Relaxed structures from a DFT study of Si at the Σ13 (510)[001] symmetric tilt grain boundary in fcc Cu

They can include metastable forms and reference structures, such as a clean host or a free molecule. Learned potentials proposed many of the starting structures, and made any amorphous part.

A periodic cell (203 Cu and 1 Si atoms), relaxed in r2SCAN with the first 36 atoms held:
204
Lattice="10.727 0 0 0 9.1162 0 0 0 24.288" pbc="T T T"
Cu 2.682 0.606 0
Cu 6.257 0.606 0
Cu 9.833 0.606 0
Cu 0.894 4.289 0
Cu 4.47 4.289 0
Cu 8.045 4.289 0
Cu 2.682 6.128 0
Cu 6.257 6.128 0
Cu 9.833 6.128 0
Cu 0.894 7.963 0
Cu 4.47 7.963 0
Cu 8.045 7.963 0
Cu 2.682 2.718 1.156
Cu 6.257 2.718 1.156
Cu 9.833 2.718 1.156
Cu 0.894 0.916 1.518
Cu 4.47 0.916 1.518
Cu 8.045 0.916 1.518
Cu 2.682 8.123 1.769
Cu 6.257 8.123 1.769
Cu 9.833 8.123 1.769
Cu 0.894 6.397 1.901
Cu 4.47 6.397 1.901
Cu 8.045 6.397 1.901
Cu 0.894 6.397 22.387
Cu 4.47 6.397 22.387
Cu 8.045 6.397 22.387
Cu 2.682 8.123 22.519
Cu 6.257 8.123 22.519
Cu 9.833 8.123 22.519
Cu 0.894 0.916 22.77
Cu 4.47 0.916 22.77
Cu 8.045 0.916 22.77
Cu 2.682 2.718 23.132
Cu 6.257 2.718 23.132
Cu 9.833 2.718 23.132
Cu 2.681 4.81 2.244
Cu 6.258 4.811 2.247
Cu 9.834 4.81 2.243
Cu 0.895 3.078 2.747
Cu 4.47 3.08 2.746
Cu 8.047 3.08 2.745
Cu 2.682 1.214 3.155
Cu 6.259 1.214 3.154
Cu 9.835 1.214 3.155
Cu 0.895 8.515 3.489
Cu 4.47 8.514 3.487
Cu 8.047 8.514 3.486
Cu 2.682 6.787 3.809
Cu 6.259 6.788 3.81
Cu 9.835 6.787 3.808
Cu 0.895 5.116 4.111
Cu 4.471 5.117 4.112
Cu 8.048 5.117 4.111
Cu 2.683 3.381 4.449
Cu 6.26 3.382 4.447
Cu 9.836 3.382 4.449
Cu 0.896 1.585 4.831
Cu 4.471 1.586 4.825
Cu 8.05 1.587 4.825
Cu 2.683 8.913 5.214
Cu 6.261 8.915 5.209
Cu 9.837 8.914 5.214
Cu 0.897 7.16 5.594
Cu 4.47 7.159 5.592
Cu 8.053 7.158 5.591
Cu 2.685 5.421 5.923
Cu 6.262 5.42 5.924
Cu 9.839 5.421 5.923
Cu 0.899 3.691 6.223
Cu 4.473 3.691 6.218
Cu 8.05 3.692 6.219
Cu 6.261 1.954 6.546
Cu 2.685 1.954 6.553
Cu 9.839 1.954 6.553
Cu 0.899 0.197 6.941
Cu 4.473 0.199 6.927
Cu 8.052 0.199 6.928
Cu 2.684 7.523 7.325
Cu 6.263 7.53 7.304
Cu 9.842 7.523 7.326
Cu 0.9 5.729 7.691
Cu 4.463 5.729 7.693
Cu 8.064 5.73 7.694
Cu 2.688 3.997 8.033
Cu 6.263 3.991 8.027
Cu 9.837 3.997 8.034
Cu 0.9 2.336 8.345
Cu 4.477 2.322 8.333
Cu 8.051 2.321 8.333
Cu 6.264 0.598 8.648
Cu 2.688 0.598 8.66
Cu 9.84 0.598 8.66
Cu 0.902 7.904 9.009
Cu 4.479 7.896 8.984
Cu 8.051 7.897 8.984
Cu 2.693 6.021 9.442
Cu 6.266 6.044 9.354
Cu 9.84 6.024 9.443
Cu 0.9 4.314 9.947
Cu 4.491 4.3 9.895
Cu 8.039 4.301 9.896
Cu 2.698 2.715 10.239
Cu 6.265 2.704 10.241
Cu 9.833 2.713 10.238
Cu 0.903 1.01 10.387
Cu 4.479 0.986 10.378
Cu 8.052 0.984 10.376
Cu 2.711 8.193 10.634
Cu 6.266 8.216 10.616
Cu 9.823 8.194 10.635
Si 0.905 6.423 10.962
Cu 4.549 6.393 10.994
Cu 7.986 6.394 10.995
Cu 2.686 4.829 12.015
Cu 9.835 1.148 12.148
Cu 2.7 1.15 12.148
Cu 4.475 2.995 12.147
Cu 8.062 2.993 12.145
Cu 9.848 4.832 12.052
Cu 0.905 8.49 12.134
Cu 6.268 1.161 12.155
Cu 0.903 2.955 12.172
Cu 6.269 4.817 12.233
Cu 4.494 8.51 12.156
Cu 8.041 8.51 12.156
Cu 0.91 6.363 13.241
Cu 4.457 6.394 13.307
Cu 8.078 6.397 13.307
Cu 2.697 8.207 13.671
Cu 6.268 8.191 13.678
Cu 9.841 8.204 13.668
Cu 0.904 0.976 13.913
Cu 4.482 0.994 13.922
Cu 8.053 0.991 13.924
Cu 2.688 2.717 14.049
Cu 9.846 2.714 14.05
Cu 6.269 2.721 14.053
Cu 0.903 4.303 14.411
Cu 4.472 4.304 14.393
Cu 8.066 4.305 14.389
Cu 2.676 6.035 14.898
Cu 6.268 6.027 14.883
Cu 9.861 6.035 14.893
Cu 0.903 7.885 15.288
Cu 4.477 7.897 15.305
Cu 8.058 7.897 15.304
Cu 2.689 0.598 15.637
Cu 6.265 0.598 15.638
Cu 9.843 0.596 15.635
Cu 0.902 2.321 15.955
Cu 4.477 2.328 15.959
Cu 8.054 2.328 15.958
Cu 2.69 3.994 16.264
Cu 6.267 3.997 16.259
Cu 9.842 3.994 16.263
Cu 0.901 5.73 16.606
Cu 4.477 5.731 16.595
Cu 8.056 5.731 16.593
Cu 2.688 7.526 16.973
Cu 6.266 7.523 16.968
Cu 9.843 7.525 16.972
Cu 0.901 0.194 17.356
Cu 4.475 0.199 17.36
Cu 8.052 0.199 17.36
Cu 2.687 1.95 17.741
Cu 6.263 1.954 17.74
Cu 9.839 1.95 17.741
Cu 0.899 3.688 18.073
Cu 4.476 3.692 18.073
Cu 8.049 3.692 18.072
Cu 2.688 5.421 18.368
Cu 6.263 5.42 18.366
Cu 9.838 5.42 18.368
Cu 0.899 7.16 18.7
Cu 4.475 7.159 18.696
Cu 8.05 7.159 18.696
Cu 2.686 8.911 19.078
Cu 6.261 8.912 19.075
Cu 9.838 8.911 19.077
Cu 0.897 1.583 19.465
Cu 4.472 1.586 19.465
Cu 8.048 1.585 19.465
Cu 2.685 3.38 19.841
Cu 6.26 3.381 19.842
Cu 9.835 3.38 19.841
Cu 0.896 5.117 20.177
Cu 4.472 5.117 20.178
Cu 8.048 5.118 20.178
Cu 2.686 6.786 20.482
Cu 6.26 6.786 20.48
Cu 9.835 6.786 20.482
Cu 0.896 8.513 20.803
Cu 4.472 8.514 20.802
Cu 8.047 8.514 20.802
Cu 2.683 1.212 21.136
Cu 6.259 1.212 21.134
Cu 9.834 1.211 21.136
Cu 0.895 3.078 21.542
Cu 4.47 3.079 21.543
Cu 8.046 3.079 21.543
Cu 2.681 4.81 22.046
Cu 6.256 4.81 22.044
Cu 9.832 4.81 22.046

A periodic cell (203 Cu and 1 Si atoms), relaxed in r2SCAN with the first 36 atoms held:
204
Lattice="10.727 0 0 0 9.1162 0 0 0 24.288" pbc="T T T"
Cu 2.682 0.606 0
Cu 6.257 0.606 0
Cu 9.833 0.606 0
Cu 0.894 4.289 0
Cu 4.47 4.289 0
Cu 8.045 4.289 0
Cu 2.682 6.128 0
Cu 6.257 6.128 0
Cu 9.833 6.128 0
Cu 0.894 7.963 0
Cu 4.47 7.963 0
Cu 8.045 7.963 0
Cu 2.682 2.718 1.156
Cu 6.257 2.718 1.156
Cu 9.833 2.718 1.156
Cu 0.894 0.916 1.518
Cu 4.47 0.916 1.518
Cu 8.045 0.916 1.518
Cu 2.682 8.123 1.769
Cu 6.257 8.123 1.769
Cu 9.833 8.123 1.769
Cu 0.894 6.397 1.901
Cu 4.47 6.397 1.901
Cu 8.045 6.397 1.901
Cu 0.894 6.397 22.387
Cu 4.47 6.397 22.387
Cu 8.045 6.397 22.387
Cu 2.682 8.123 22.519
Cu 6.257 8.123 22.519
Cu 9.833 8.123 22.519
Cu 0.894 0.916 22.77
Cu 4.47 0.916 22.77
Cu 8.045 0.916 22.77
Cu 2.682 2.718 23.132
Cu 6.257 2.718 23.132
Cu 9.833 2.718 23.132
Cu 2.681 4.811 2.243
Cu 6.258 4.81 2.245
Cu 9.833 4.811 2.243
Cu 0.895 3.08 2.746
Cu 4.47 3.079 2.746
Cu 8.047 3.079 2.745
Cu 2.683 1.214 3.155
Cu 6.258 1.213 3.154
Cu 9.834 1.213 3.154
Cu 0.895 8.514 3.487
Cu 4.471 8.514 3.488
Cu 8.047 8.514 3.486
Cu 2.683 6.787 3.809
Cu 6.259 6.788 3.809
Cu 9.834 6.787 3.808
Cu 0.896 5.116 4.112
Cu 4.471 5.117 4.11
Cu 8.048 5.117 4.11
Cu 2.684 3.383 4.45
Cu 6.26 3.381 4.447
Cu 9.835 3.383 4.449
Cu 0.896 1.588 4.827
Cu 4.473 1.586 4.827
Cu 8.048 1.586 4.825
Cu 2.685 8.914 5.213
Cu 6.261 8.914 5.214
Cu 9.836 8.914 5.212
Cu 0.898 7.158 5.593
Cu 4.476 7.159 5.593
Cu 8.047 7.159 5.592
Cu 2.687 5.421 5.923
Cu 6.262 5.42 5.919
Cu 9.838 5.421 5.922
Cu 0.898 3.691 6.224
Cu 4.476 3.692 6.219
Cu 8.049 3.692 6.22
Cu 6.262 1.954 6.55
Cu 2.688 1.954 6.551
Cu 9.836 1.954 6.551
Cu 0.899 0.203 6.93
Cu 4.476 0.199 6.932
Cu 8.049 0.198 6.931
Cu 2.692 7.525 7.316
Cu 6.263 7.528 7.324
Cu 9.837 7.526 7.315
Cu 0.901 5.729 7.697
Cu 4.479 5.73 7.69
Cu 8.05 5.731 7.691
Cu 2.689 3.994 8.03
Cu 6.263 3.996 8.031
Cu 9.838 3.995 8.031
Cu 0.901 2.324 8.342
Cu 4.479 2.326 8.334
Cu 8.05 2.325 8.334
Cu 2.692 0.598 8.657
Cu 6.264 0.599 8.656
Cu 9.837 0.598 8.657
Cu 0.903 7.896 8.971
Cu 4.466 7.899 8.997
Cu 8.066 7.901 8.997
Cu 2.697 6.029 9.397
Cu 6.266 6.033 9.392
Cu 9.836 6.03 9.396
Cu 0.901 4.313 9.905
Cu 4.479 4.3 9.9
Cu 8.052 4.3 9.901
Cu 2.687 2.715 10.238
Cu 6.265 2.712 10.241
Cu 9.844 2.715 10.239
Cu 0.903 0.976 10.38
Cu 4.477 0.99 10.377
Cu 8.056 0.991 10.378
Cu 6.268 8.198 10.613
Cu 2.681 8.194 10.652
Cu 9.855 8.196 10.652
Cu 0.906 6.415 10.993
Cu 4.487 6.393 10.989
Cu 8.049 6.394 10.989
Cu 2.68 1.146 12.148
Cu 9.858 1.147 12.148
Cu 6.267 1.155 12.147
Cu 0.905 3.017 12.146
Cu 4.471 2.977 12.145
Cu 8.065 2.973 12.145
Cu 2.704 4.826 12.136
Cu 6.268 4.81 12.136
Cu 9.834 4.821 12.137
Si 0.906 8.524 12.148
Cu 4.504 8.505 12.149
Cu 8.033 8.507 12.15
Cu 0.905 6.414 13.299
Cu 4.488 6.391 13.302
Cu 8.052 6.393 13.302
Cu 2.682 8.189 13.641
Cu 9.857 8.194 13.643
Cu 6.269 8.196 13.684
Cu 0.905 0.975 13.917
Cu 4.479 0.992 13.917
Cu 8.057 0.992 13.918
Cu 6.269 2.716 14.047
Cu 2.69 2.719 14.052
Cu 9.847 2.715 14.053
Cu 0.904 4.314 14.389
Cu 4.483 4.301 14.393
Cu 8.057 4.3 14.39
Cu 2.697 6.028 14.897
Cu 6.269 6.029 14.899
Cu 9.839 6.03 14.898
Cu 0.903 7.89 15.322
Cu 4.467 7.898 15.295
Cu 8.068 7.899 15.295
Cu 2.694 0.597 15.635
Cu 6.266 0.6 15.635
Cu 9.837 0.597 15.634
Cu 0.902 2.326 15.951
Cu 4.479 2.327 15.959
Cu 8.05 2.327 15.959
Cu 2.692 3.994 16.263
Cu 6.266 3.994 16.261
Cu 9.84 3.994 16.262
Cu 0.902 5.726 16.597
Cu 4.48 5.729 16.601
Cu 8.052 5.73 16.601
Cu 2.692 7.523 16.975
Cu 6.266 7.527 16.963
Cu 9.838 7.524 16.975
Cu 0.9 0.202 17.359
Cu 4.478 0.199 17.359
Cu 8.05 0.199 17.359
Cu 2.689 1.952 17.741
Cu 6.263 1.952 17.743
Cu 9.838 1.953 17.74
Cu 0.9 3.689 18.072
Cu 4.476 3.69 18.075
Cu 8.049 3.691 18.074
Cu 2.688 5.42 18.368
Cu 6.263 5.42 18.369
Cu 9.839 5.42 18.367
Cu 0.899 7.159 18.695
Cu 4.477 7.16 18.696
Cu 8.047 7.16 18.696
Cu 2.686 8.913 19.077
Cu 6.261 8.913 19.076
Cu 9.837 8.913 19.077
Cu 0.897 1.585 19.465
Cu 4.472 1.585 19.467
Cu 8.048 1.585 19.466
Cu 2.684 3.38 19.841
Cu 6.26 3.38 19.842
Cu 9.836 3.38 19.841
Cu 0.896 5.117 20.178
Cu 4.471 5.118 20.179
Cu 8.048 5.117 20.179
Cu 2.685 6.787 20.48
Cu 6.259 6.787 20.48
Cu 9.835 6.787 20.479
Cu 0.896 8.514 20.802
Cu 4.471 8.514 20.802
Cu 8.047 8.515 20.802
Cu 2.683 1.212 21.136
Cu 6.259 1.212 21.136
Cu 9.835 1.212 21.136
Cu 0.895 3.078 21.542
Cu 4.47 3.079 21.543
Cu 8.046 3.079 21.543
Cu 2.681 4.81 22.047
Cu 6.255 4.809 22.044
Cu 9.833 4.81 22.047

A periodic cell (204 Cu and 1 Si atoms), relaxed in r2SCAN with the first 36 atoms held:
205
Lattice="10.727 0 0 0 9.1162 0 0 0 24.288" pbc="T T T"
Cu 2.682 0.606 0
Cu 6.257 0.606 0
Cu 9.833 0.606 0
Cu 0.894 4.289 0
Cu 4.47 4.289 0
Cu 8.045 4.289 0
Cu 2.682 6.128 0
Cu 6.257 6.128 0
Cu 9.833 6.128 0
Cu 0.894 7.963 0
Cu 4.47 7.963 0
Cu 8.045 7.963 0
Cu 2.682 2.718 1.156
Cu 6.257 2.718 1.156
Cu 9.833 2.718 1.156
Cu 0.894 0.916 1.518
Cu 4.47 0.916 1.518
Cu 8.045 0.916 1.518
Cu 2.682 8.123 1.769
Cu 6.257 8.123 1.769
Cu 9.833 8.123 1.769
Cu 0.894 6.397 1.901
Cu 4.47 6.397 1.901
Cu 8.045 6.397 1.901
Cu 0.894 6.397 22.387
Cu 4.47 6.397 22.387
Cu 8.045 6.397 22.387
Cu 2.682 8.123 22.519
Cu 6.257 8.123 22.519
Cu 9.833 8.123 22.519
Cu 0.894 0.916 22.77
Cu 4.47 0.916 22.77
Cu 8.045 0.916 22.77
Cu 2.682 2.718 23.132
Cu 6.257 2.718 23.132
Cu 9.833 2.718 23.132
Cu 2.682 4.814 2.231
Cu 6.257 4.812 2.237
Cu 9.834 4.812 2.237
Cu 0.896 3.083 2.735
Cu 4.469 3.082 2.736
Cu 8.047 3.083 2.734
Cu 2.683 1.213 3.149
Cu 6.256 1.213 3.144
Cu 9.836 1.213 3.144
Cu 0.899 8.512 3.483
Cu 4.467 8.512 3.483
Cu 8.046 8.511 3.475
Cu 2.683 6.785 3.805
Cu 6.254 6.784 3.802
Cu 9.839 6.784 3.801
Cu 0.9 5.116 4.1
Cu 4.466 5.116 4.101
Cu 8.048 5.115 4.102
Cu 2.684 3.389 4.431
Cu 6.258 3.382 4.431
Cu 9.838 3.382 4.431
Cu 0.898 1.591 4.81
Cu 4.472 1.589 4.812
Cu 8.048 1.585 4.804
Cu 2.685 8.912 5.211
Cu 6.259 8.912 5.191
Cu 9.839 8.913 5.189
Cu 0.908 7.15 5.589
Cu 4.464 7.15 5.589
Cu 8.049 7.155 5.563
Cu 2.687 5.417 5.924
Cu 6.25 5.414 5.906
Cu 9.85 5.414 5.904
Cu 0.899 3.697 6.206
Cu 4.474 3.696 6.207
Cu 8.049 3.681 6.193
Cu 6.264 1.95 6.526
Cu 2.687 1.975 6.518
Cu 9.836 1.951 6.525
Cu 0.895 0.196 6.902
Cu 4.479 0.194 6.904
Cu 8.05 0.195 6.897
Cu 2.689 7.517 7.335
Cu 6.268 7.522 7.279
Cu 9.834 7.524 7.275
Cu 8.052 5.718 7.626
Cu 0.911 5.723 7.708
Cu 4.468 5.723 7.712
Cu 2.688 4 8.043
Cu 6.276 3.982 8.007
Cu 9.827 3.982 8.006
Cu 0.887 2.32 8.302
Cu 4.49 2.32 8.303
Cu 8.053 2.311 8.315
Cu 2.689 0.64 8.581
Cu 6.272 0.588 8.625
Cu 9.833 0.588 8.623
Cu 0.87 7.897 8.958
Cu 4.511 7.896 8.961
Cu 8.054 7.894 8.953
Cu 6.326 6.032 9.328
Cu 9.787 6.037 9.321
Cu 2.689 6.034 9.48
Cu 0.865 4.26 9.871
Cu 4.515 4.257 9.874
Cu 8.056 4.292 9.892
Cu 2.69 2.696 10.217
Cu 6.3 2.679 10.223
Cu 9.81 2.678 10.223
Cu 0.882 0.992 10.352
Cu 4.5 0.992 10.353
Cu 8.055 0.951 10.354
Cu 2.69 8.345 10.483
Cu 6.28 8.203 10.614
Cu 9.832 8.209 10.611
Cu 0.722 6.347 10.961
Cu 4.657 6.344 10.955
Cu 8.065 6.397 10.979
Cu 6.271 1.098 12.148
Cu 9.843 1.1 12.148
Cu 2.693 1.207 12.15
Cu 0.806 2.916 12.144
Cu 4.586 2.914 12.146
Cu 8.056 2.886 12.146
Cu 6.385 4.753 12.101
Cu 9.729 4.753 12.149
Si 2.695 6.731 12.141
Cu 0.946 8.489 12.149
Cu 4.438 8.486 12.149
Cu 8.058 8.491 12.149
Cu 2.701 4.453 12.208
Cu 0.733 6.344 13.333
Cu 4.666 6.331 13.324
Cu 8.046 6.391 13.309
Cu 6.28 8.201 13.682
Cu 9.831 8.2 13.681
Cu 2.691 8.337 13.812
Cu 8.056 0.95 13.941
Cu 0.879 0.985 13.945
Cu 4.504 0.987 13.945
Cu 2.69 2.675 14.095
Cu 6.3 2.68 14.068
Cu 9.812 2.681 14.067
Cu 0.874 4.255 14.419
Cu 4.51 4.251 14.423
Cu 8.053 4.291 14.396
Cu 2.697 6.023 14.808
Cu 6.321 6.03 14.972
Cu 9.787 6.029 14.961
Cu 0.868 7.89 15.333
Cu 4.513 7.889 15.331
Cu 8.054 7.888 15.337
Cu 2.689 0.632 15.714
Cu 6.275 0.585 15.668
Cu 9.831 0.584 15.668
Cu 0.886 2.315 15.992
Cu 4.491 2.315 15.995
Cu 8.053 2.312 15.978
Cu 2.689 3.995 16.256
Cu 6.275 3.977 16.286
Cu 9.831 3.978 16.283
Cu 0.911 5.719 16.579
Cu 4.467 5.718 16.584
Cu 8.055 5.714 16.663
Cu 2.689 7.511 16.952
Cu 6.271 7.52 17.013
Cu 9.835 7.518 17.011
Cu 0.895 0.192 17.388
Cu 4.481 0.191 17.389
Cu 8.05 0.193 17.393
Cu 6.265 1.945 17.769
Cu 9.835 1.946 17.768
Cu 2.687 1.969 17.776
Cu 0.899 3.692 18.086
Cu 4.474 3.692 18.088
Cu 8.05 3.678 18.1
Cu 2.687 5.414 18.366
Cu 6.251 5.412 18.383
Cu 9.851 5.411 18.382
Cu 0.908 7.149 18.7
Cu 4.465 7.149 18.701
Cu 8.05 7.154 18.726
Cu 2.686 8.907 19.078
Cu 6.258 8.907 19.101
Cu 9.84 8.908 19.1
Cu 0.897 1.586 19.482
Cu 4.471 1.586 19.482
Cu 8.049 1.582 19.488
Cu 2.684 3.386 19.86
Cu 6.258 3.38 19.859
Cu 9.837 3.379 19.859
Cu 0.901 5.115 20.188
Cu 4.467 5.115 20.189
Cu 8.047 5.115 20.186
Cu 2.684 6.783 20.484
Cu 6.255 6.781 20.488
Cu 9.84 6.782 20.488
Cu 0.9 8.51 20.806
Cu 4.467 8.51 20.807
Cu 8.047 8.51 20.814
Cu 2.683 1.209 21.14
Cu 6.257 1.212 21.145
Cu 9.836 1.211 21.146
Cu 0.895 3.081 21.554
Cu 4.47 3.082 21.553
Cu 8.045 3.082 21.553
Cu 2.681 4.813 22.058
Cu 6.257 4.811 22.053
Cu 9.832 4.811 22.053

A periodic cell (203 Cu and 1 Si atoms), relaxed in r2SCAN with the first 36 atoms held:
204
Lattice="10.727 0 0 0 9.1162 0 0 0 24.288" pbc="T T T"
Cu 2.682 0.606 0
Cu 6.257 0.606 0
Cu 9.833 0.606 0
Cu 0.894 4.289 0
Cu 4.47 4.289 0
Cu 8.045 4.289 0
Cu 2.682 6.128 0
Cu 6.257 6.128 0
Cu 9.833 6.128 0
Cu 0.894 7.963 0
Cu 4.47 7.963 0
Cu 8.045 7.963 0
Cu 2.682 2.718 1.156
Cu 6.257 2.718 1.156
Cu 9.833 2.718 1.156
Cu 0.894 0.916 1.518
Cu 4.47 0.916 1.518
Cu 8.045 0.916 1.518
Cu 2.682 8.123 1.769
Cu 6.257 8.123 1.769
Cu 9.833 8.123 1.769
Cu 0.894 6.397 1.901
Cu 4.47 6.397 1.901
Cu 8.045 6.397 1.901
Cu 0.894 6.397 22.387
Cu 4.47 6.397 22.387
Cu 8.045 6.397 22.387
Cu 2.682 8.123 22.519
Cu 6.257 8.123 22.519
Cu 9.833 8.123 22.519
Cu 0.894 0.916 22.77
Cu 4.47 0.916 22.77
Cu 8.045 0.916 22.77
Cu 2.682 2.718 23.132
Cu 6.257 2.718 23.132
Cu 9.833 2.718 23.132
Cu 2.683 4.809 2.244
Cu 6.258 4.809 2.243
Cu 9.832 4.809 2.244
Cu 0.895 3.075 2.749
Cu 4.471 3.076 2.745
Cu 8.046 3.075 2.745
Cu 2.684 1.21 3.155
Cu 6.258 1.21 3.153
Cu 9.833 1.21 3.155
Cu 0.895 8.51 3.486
Cu 4.472 8.511 3.485
Cu 8.046 8.512 3.486
Cu 2.686 6.783 3.805
Cu 6.259 6.785 3.805
Cu 9.83 6.784 3.806
Cu 0.895 5.116 4.106
Cu 4.475 5.113 4.108
Cu 8.044 5.112 4.108
Cu 2.688 3.376 4.446
Cu 6.26 3.374 4.447
Cu 9.832 3.375 4.446
Cu 0.897 1.574 4.827
Cu 4.474 1.579 4.828
Cu 8.046 1.579 4.828
Cu 2.687 8.905 5.212
Cu 6.26 8.908 5.212
Cu 9.834 8.905 5.212
Cu 0.897 7.154 5.588
Cu 4.478 7.154 5.589
Cu 8.044 7.154 5.589
Cu 2.692 5.416 5.915
Cu 6.261 5.415 5.919
Cu 9.829 5.416 5.915
Cu 0.898 3.683 6.197
Cu 4.475 3.684 6.217
Cu 8.048 3.684 6.218
Cu 2.688 1.939 6.549
Cu 9.834 1.939 6.549
Cu 6.261 1.942 6.554
Cu 0.899 0.184 6.938
Cu 4.478 0.185 6.934
Cu 8.046 0.184 6.935
Cu 2.689 7.516 7.316
Cu 6.263 7.519 7.323
Cu 9.836 7.516 7.318
Cu 0.898 5.733 7.667
Cu 4.479 5.726 7.693
Cu 8.047 5.726 7.694
Cu 2.692 3.985 8.017
Cu 6.263 3.99 8.024
Cu 9.834 3.986 8.018
Cu 0.9 2.307 8.328
Cu 4.477 2.313 8.332
Cu 8.05 2.313 8.333
Cu 2.691 0.582 8.66
Cu 6.264 0.584 8.668
Cu 9.838 0.581 8.66
Cu 0.902 7.885 9.01
Cu 4.474 7.885 9.002
Cu 8.056 7.883 9.002
Cu 2.682 6.014 9.39
Cu 6.263 6.035 9.41
Cu 9.846 6.011 9.396
Si 0.903 4.295 9.793
Cu 4.508 4.293 9.89
Cu 8.02 4.295 9.892
Cu 6.266 2.691 10.238
Cu 2.663 2.75 10.238
Cu 9.869 2.756 10.245
Cu 0.902 0.962 10.378
Cu 4.459 1 10.38
Cu 8.075 0.999 10.38
Cu 2.692 8.176 10.636
Cu 6.267 8.195 10.635
Cu 9.842 8.172 10.636
Cu 0.904 6.272 11.022
Cu 4.46 6.378 11.005
Cu 8.067 6.379 11.005
Cu 6.268 1.149 12.146
Cu 2.679 1.156 12.139
Cu 9.856 1.156 12.139
Cu 4.476 2.981 12.141
Cu 8.058 2.981 12.141
Cu 0.906 3.062 12.11
Cu 6.266 4.813 12.107
Cu 0.904 8.472 12.135
Cu 4.481 8.512 12.146
Cu 8.055 8.512 12.146
Cu 2.748 4.848 12.389
Cu 9.789 4.848 12.37
Cu 0.904 6.422 13.341
Cu 4.534 6.419 13.32
Cu 8.006 6.417 13.318
Cu 2.697 8.205 13.666
Cu 6.269 8.222 13.679
Cu 9.84 8.204 13.666
Cu 0.904 0.992 13.898
Cu 4.476 0.993 13.917
Cu 8.06 0.992 13.918
Cu 2.69 2.721 14.044
Cu 6.268 2.711 14.047
Cu 9.846 2.722 14.041
Cu 0.904 4.313 14.4
Cu 4.495 4.31 14.393
Cu 8.044 4.309 14.391
Cu 2.713 6.042 14.892
Cu 9.823 6.041 14.893
Cu 6.27 6.053 14.938
Cu 0.904 7.919 15.312
Cu 4.48 7.913 15.315
Cu 8.054 7.913 15.315
Cu 2.687 0.607 15.632
Cu 6.266 0.611 15.644
Cu 9.845 0.607 15.632
Cu 0.902 2.328 15.949
Cu 4.475 2.333 15.955
Cu 8.055 2.332 15.954
Cu 2.69 4.002 16.259
Cu 6.267 3.996 16.262
Cu 9.841 4 16.259
Cu 0.902 5.742 16.588
Cu 4.477 5.737 16.61
Cu 8.056 5.737 16.611
Cu 2.689 7.533 16.974
Cu 6.265 7.539 16.988
Cu 9.842 7.532 16.974
Cu 0.901 0.207 17.367
Cu 4.472 0.209 17.366
Cu 8.055 0.209 17.366
Cu 2.686 1.959 17.739
Cu 6.263 1.959 17.744
Cu 9.84 1.959 17.739
Cu 0.899 3.697 18.065
Cu 4.474 3.695 18.074
Cu 8.052 3.694 18.074
Cu 2.684 5.426 18.366
Cu 6.263 5.424 18.37
Cu 9.843 5.425 18.367
Cu 0.9 7.163 18.699
Cu 4.473 7.165 18.703
Cu 8.053 7.165 18.703
Cu 2.685 8.917 19.08
Cu 6.261 8.92 19.082
Cu 9.839 8.917 19.081
Cu 0.897 1.593 19.468
Cu 4.471 1.592 19.468
Cu 8.049 1.591 19.469
Cu 2.683 3.386 19.841
Cu 6.26 3.385 19.843
Cu 9.838 3.385 19.841
Cu 0.896 5.119 20.178
Cu 4.471 5.12 20.178
Cu 8.049 5.12 20.178
Cu 2.684 6.788 20.482
Cu 6.26 6.788 20.482
Cu 9.837 6.788 20.482
Cu 0.896 8.516 20.804
Cu 4.471 8.517 20.804
Cu 8.047 8.517 20.805
Cu 2.683 1.216 21.137
Cu 6.258 1.216 21.137
Cu 9.835 1.215 21.137
Cu 0.895 3.083 21.546
Cu 4.469 3.082 21.544
Cu 8.046 3.082 21.544
Cu 2.68 4.811 22.047
Cu 6.257 4.811 22.046
Cu 9.832 4.811 22.047
